Computed values

When Sn2Cd2SiO8 (space group #12) is calculated with PBEsol+D3(BJ), the CBM effective mass is 0.20 m_e.
We ran MS-B86bl on TiLi2Ag2S4 (space group #39) and found that its directional harmonic mean hole mass ⟨1/mh*⟩⁻¹ is 1.028 m_e.
When NbCr6Mo (space group P4/mmm) is calculated with r2SCAN, the mean atomic volume is 12.6 Å3/atom.
When Fe4ReV (space group #216) (-1% isotropic strain within the (001) plane) is calculated with r2SCAN (remark: doubtful), the mean atomic volume is 12.3 Å3/atom.
We ran r2SCAN on Mn2B3 (space group #63) (AFM, alternating (001) planes) and found that its DOS near EF (about ±0.2 eV) is 0.356 states/eV per atom and its max. atomic spin moment ms is 2.233 μ_B.
When Cd5HgO6 (space group C2/m) is calculated with r2SCAN, the a is 5.828 Å, the b-axis length is 10.07 Å, the lattice constant c is 5.826 Å, the mass density is 8.860 g/cm³, the mean NN distance is 2.341 Å and the β (conventional cell) is 109.7 degrees.
When ZnLiSeH (space group #166) is calculated with PET-OMAD-S (machine-learned potential), the lowest optical-branch frequency at the BZ center (negative for an imaginary mode) is 50.29 1/cm.
We ran HSE06 on AmO2 (americium(IV) oxide) (space group #136) and found that its max. atomic spin moment ms is 5.136 μ_B.
When antiperovskite InSc3N (space group #221) is calculated with PBEsol (remark: doubtful: two programs disagree under PBEsol), the extinction coefficient at 589 nm is 2.825.
When Sn2Mg3Se2Te3 (space group #12) is calculated with PBEsol, the average Mg-site bond length (6 nearest neighbors) is 2.901 Å.
We ran HSE06+D3 on C4H8N2O2Se (space group #2) (remark: doubtful: the cell may not be fully relaxed) and found that its CBM effective mass is 3.09 m_e.
When AlB4Sb3As2 (space group #160) (uniaxial [11-20] strain of +0.75%) is calculated with MACE-MPA-0 (machine-learned potential) (remark: doubtful), the elastic strain energy is 0.297 meV atom⁻¹ and the uniaxial tensile stress (negative in compression) is 0.705 GPa.
When MgHg3CdSe5 (space group #44) is calculated with r2SCAN, the a is 4.351 Å, the b-axis length is 4.351 Å, the lattice constant c is 30.42 Å, the mass density is 6.538 g/cm³, the mean NN distance is 2.641 Å and the distance from cadmium to the closest atom in its first coordination shell is 2.657 Å.
When beta-KrF2 (space group P42/mnm) is calculated with r2SCAN+D3(BJ), the computed energy gap is 3.36 eV.
We ran r2SCAN on Cd3ZnS4 (space group R-3m) and found that its a is 3.785 Å, its lattice constant c is 37.33 Å, its mass density is 5.711 g/cm³, its mean NN distance is 2.663 Å, its distance from zinc to the closest atom in its first coordination shell is 2.586 Å and its longest Zn bond length in the first coordination shell is 2.586 Å.
When Rh3Mn2Ge (space group #194) (constrained to the Mn2Co3Ge lattice) is calculated with PET-OMat-S (machine-learned potential), the C11 is 387.7 GPa, the C12 is 26.42 GPa, the C13 is -12.57 GPa, the C33 is 194.4 GPa and the C44 is -40.90 GPa.